1. WC-type tungsten mononitride, -1.5% biaxial strain in the (0001) plane: r2SCAN meta-GGA calculated bandgap 0.0 eV